Calculated properties

[PBEsol] WHfN₂ [P6̄m2], (112̄0) surface plane, t_film = 4.4 Å: density of states within about 0.2 eV of the Fermi level = 0.777 states/eV per atom
[PBE] WTaS₂Se₂ [Pm], isolated sheet, 1-layer: density of states within about 0.2 eV of the Fermi level = 0.501 states/eV per atom
[revPBE] ZrHfC₂ [P4/mmm]: density of states within about 0.2 eV of the Fermi level = 0.140 states/eV per atom
[PBE] NiTiSi₂, (100)-oriented slab, film thickness ~8 Å, plane indexed on the ordered lattice, Hf replacing the outermost Ti atoms: density of states within about 0.2 eV of the Fermi level = 0.398 states/eV per atom